First-principles data

When the band of the Mo-Cl stretch of Cl bonded to Mo (one mode per cell) at the reacting site after the step O-MoCl4* + AlMe3 → O-MoMeCl3* + AlMe2Cl (earlier: MoCl5 binds at O-H and loses Cl as HCl) on α-cristobalite SiO<sub>2</sub>(101) surface with 4.9 single silanol groups per nm² (A<sub>cell</sub> = 1.6 nm²) is calculated with DFT-PBEsol (remark: such values missed their lab check in r2SCAN+rVV10; the product may have lower forms; less sure, as it couples to atoms that were held), the harmonic vibrational wavenumber ν̃ is 400 cm^-1.
When the band of the skeletal bend at N bonded to two C and two Mo (mixed with the Mo-N stretch of N bonded to two C and two Mo; the lower in wavenumber of 2 such; one mode per cell) at the reacting site after the step NMe2* → MeN=CH2* + H* (earlier: NMe2 is adsorbed alone) on bare Mo(110) (1.1 nm² cell) is calculated with rev-vdW-DF2 (remark: such values missed their lab check in r2SCAN+rVV10; the product may have lower forms), the harmonic vibrational wavenumber ν̃ is 379 cm^-1.
When P on C's site next to Si on C's site in 4H-SiC (space group P63mc) (4H polytype, charge +1, Cs symmetry, local vibrational mode: the 3rd highest of 3, mainly a stretch of Si-Si, in a phonon gap) is calculated with RPBE at r2SCAN's lattice (remark: its lab check passed, but had no case like this), the ω<sub>harm</sub> is 644 cm^-1.
When the band of the bend of GeH bonded to Ge and two Si (2 modes per cell) at the reacting site before the step Br* + H* → HBr(g) (at the two atoms of one dimer (Ge-Br and Ge-H)) on Si(001)-(2×1) surface terminated with hydrogen except at the reaction site (A<sub>cell</sub> = 2.4 nm²) is calculated with r2SCAN+rVV10, the intensity-weighted mean harmonic frequency is 561 cm^-1 and the harmonic vibrational frequency upon H-to-D isotopic substitution is 401 cm^-1.
When the band of the symmetric C-H stretch of CH3 bonded to C (the lower in wavenumber of 2 such; one mode per cell) at the reacting site after the step ZnEt2 → ZnEt* + Et* on clean Ir(111) (A<sub>cell</sub> = 1.0 nm²) is calculated with DFT-PBEsol (remark: such values missed their lab check in r2SCAN+rVV10; the product may have lower forms), the harmonic vibrational wavenumber ν̃ is 2841 cm^-1.
We ran DFT-PBEsol on the band of the scissor of NH2 bonded to Si (4 modes per cell) at the reacting site before the step N-H* + HfCl4 → N-HfCl3* + HCl on β-Si<sub>3</sub>N<sub>4</sub>(0001) surface terminated with 6.0 NH<sub>2</sub> and 6.0 NH per nm² (A<sub>cell</sub> = 1.5 nm²) (remark: such values missed their lab check in r2SCAN+rVV10) and found that its intensity-weighted mean harmonic frequency is 1444 cm^-1.
When the band of the Hf-O stretch of OH bonded to two Hf (mixed with the bend of OH bonded to two Hf; antisymmetric Hf-O stretch of O bonded to four Hf; the higher in wavenumber of 2 such; one mode per cell) at the reacting site after the step O-HfCl3* + H2O → O-HfCl2(OH)* + HCl (earlier: HfCl4 binds at O-H and loses Cl as HCl) on HfO<sub>2</sub>(-111) (monoclinic, hydroxylated, terminal OH 2.3/nm², bridging OH 2.3/nm²) (A<sub>cell</sub> = 1.3 nm²) is calculated with DFT-PBEsol (remark: such values missed their lab check in r2SCAN+rVV10; the product may have lower forms), the harmonic vibrational wavenumber ν̃ is 599 cm^-1.
When the band of the umbrella of CH3 bonded to two Rh (one mode per cell) at the reacting site after the step OMe* → O* + CH3* (earlier: OMe is adsorbed alone) on clean Rh(111) (A<sub>cell</sub> = 1.0 nm²) is calculated with DFT-PBEsol (remark: such values missed their lab check in r2SCAN+rVV10; the product may have lower forms), the harmonic vibrational wavenumber ν̃ is 1246 cm^-1.
We ran rev-vdW-DF2 on the band of the symmetric C-H stretch of CH2 bonded to O and Ru (one mode per cell) at the reacting site after the step OMe* → H2C=O* + H* (earlier: OMe is adsorbed alone) on clean Ru(0001) (A<sub>cell</sub> = 1.0 nm²) (remark: such values missed their lab check in r2SCAN+rVV10; the product may have lower forms) and found that its harmonic vibrational wavenumber ν̃ is 2888 cm^-1.
We ran RPBE at r2SCAN's lattice on the Y<sub>La</sub>-H<sub>i</sub> associate in hexagonal La<sub>2</sub>O<sub>3</sub> (space group P-3m1) (charge -1, Cs symmetry, local vibrational mode: the 2nd highest of 4) and found that its ω<sub>harm</sub> (70-site cell, 1 k-point) is 947 cm^-1.
When B on Si's site next to Ti on Hf's site in HfSiO4 (space group I41/amd) (charge -1, C2v symmetry, local vibrational mode: the 4th highest of 4, mostly of atoms other than the defect's B, in a phonon gap) is calculated with DFT-r2SCAN (remark: its lab check passed, but had no case like this), the ω<sub>harm</sub> is 760 cm^-1 and the ω<sub>harm</sub> (defect B: ¹¹B → ¹⁰B) is 761 cm^-1.
When the band of the bend of OH bonded to Ga and In (mixed with the scissor of SiH2 bonded to two O; the 2nd highest in wavenumber of 5 such; one mode per cell) at the reacting site after the step O-SiH2(NEt2)* + H2O → O-SiH2(OH)* + HNEt2 (earlier: SiH2(NEt2)2 binds at O-H and loses NEt2 as HNEt2) on a-InGaZnO<sub>4</sub> terminated by OH at an areal density of 6.9 nm⁻² (A<sub>cell</sub> = 1.2 nm²) is calculated with DFT-PBEsol (remark: such values missed their lab check in r2SCAN+rVV10; one small patch, and a learned potential made the glass; the product may have lower forms), the harmonic vibrational wavenumber ν̃ is 928 cm^-1.
When the Al<sub>Zn</sub>-V<sub>Zn</sub> associate in wurtzite OZn (space group P6<sub>3</sub>mc) (charge -1, C1 symmetry, local vibrational mode: the 3rd highest of 7 found about its light atoms) is calculated with HSE06 at r2SCAN's lattice (remark: its lab check passed, but had no case like this; the defect has a further local mode, which wasn't calculated), the ω<sub>harm</sub> is 677 cm^-1.
We ran RPBE at r2SCAN's lattice on the Hf<sub>Al</sub>-H<sub>i</sub> associate in theta-Al<sub>2</sub>O<sub>3</sub> (space group C2/m) (charge -2, Cs symmetry, local vibrational mode: the 3rd highest of 3) and found that its ω<sub>harm</sub> (100-site cell, 1 k-point) is 1275 cm^-1.
When N on As's site next to a vacancy of Ga in zinc-blende GaAs (space group F-43m) (charge -3, C3v symmetry, local vibrational mode: the 2nd highest of 2) is calculated with HSE06 at r2SCAN's lattice, the ω<sub>harm</sub> (64-site cell, 1 k-point) is 316 cm^-1.
When the band of the antisymmetric deformation of CH3 bonded to Si (mixed with the antisymmetric deformation of CH3 bonded to N; 6 modes per cell) at the reacting site after the step SiMe3(NMe2) → SiMe3* + NMe2* on clean Ag(111) (A<sub>cell</sub> = 1.2 nm²) is calculated with DFT-PBEsol (remark: such values missed their lab check in r2SCAN+rVV10; the product may have lower forms), the intensity-weighted mean harmonic frequency is 1368 cm^-1.
We ran DFT-PBEsol on the band of the rock of CH3 bonded to Si (the 3rd highest in wavenumber of 3 such; one mode per cell) at the reacting site after the step O-H* + SiMe3(NMe2) → O-SiMe3* + HNMe2 on Si<sub>0.5</sub>Ge<sub>0.5</sub>(100) in which the dimer Si carries OH and the dimer Ge carries H, alternating sides along the row (A<sub>cell</sub> = 1.2 nm²) (remark: one random arrangement of the alloy; the product may have lower forms) and found that its harmonic vibrational wavenumber ν̃ is 659 cm^-1.
We ran DFT-HSE06 on Al on Ge's site next to interstitial Li in diamond-cubic Ge (space group Fd-3m) (at the measured lattice, charge 0, C3v symmetry, local vibrational mode: the 2nd highest of 4, 2-fold degenerate) and found that its ω<sub>harm</sub> (64-site cell, 1 k-point) is 368 cm^-1.
We ran DFT-r2SCAN on a vacancy of As next to interstitial H in zinc-blende AlAs (space group F-43m) (charge -1, Cs symmetry, local vibrational mode: the 2nd highest of 5, a bend or wag of H across its bonds to Al and Al) and found that its ω<sub>harm</sub> is 537 cm^-1 and its ω<sub>harm</sub> (64-site cell, 1 k-point) is 521 cm^-1.
We ran r2SCAN+rVV10 on the band of the W-O stretch of O bonded to C and W (mixed with the symmetric W-C stretch of C bonded to Mo, O and three W; 2 modes per cell) at the reacting site after the step Mo(CO)6 → Mo(CO)5* + CO* on clean W(110) (A<sub>cell</sub> = 1.1 nm²) (remark: such values missed their lab check in r2SCAN+rVV10; the product may have lower forms) and found that its intensity-weighted mean harmonic frequency is 366 cm^-1.
We ran RPBE at r2SCAN's lattice on the Ti<sub>Mg</sub>-H<sub>i</sub> associate in B1 MgO (charge +1, C3v symmetry, local vibrational mode: the 2nd highest of 2, 2-fold degenerate) and found that its ω<sub>harm</sub> is 1476 cm^-1.
When the F<sub>i</sub>-H<sub>i</sub> associate in cubic CaF<sub>2</sub> (charge 0, C3v symmetry, local vibrational mode: the highest of 4, mainly a stretch of F-H) is calculated with PBEsol at r2SCAN's lattice (remark: rough, as the stretch pulls hard on its neighbours), the ω<sub>harm</sub> is 2420 cm^-1.
When Be<sub>In</sub> in zinc-blende InP (charge -1, Td symmetry, local vibrational mode: the 2nd highest of 2, 3-fold degenerate, in a phonon gap) is calculated with PBEsol at r2SCAN's lattice (remark: its lab check passed, but had no case like this), the ω<sub>harm</sub> (64-site cell, 1 k-point) is 235 cm^-1.
When the band of the C-H stretch of CH3 bonded to N (one mode per cell) at the reacting site after the step Hf(NMe2)4 → Hf(NMe2)3* + NMe2* on clean GaN(10-10) slab (A<sub>cell</sub> = 1.0 nm²) is calculated with rev-vdW-DF2 (remark: the product may have lower forms), the harmonic vibrational wavenumber ν̃ is 3011 cm^-1.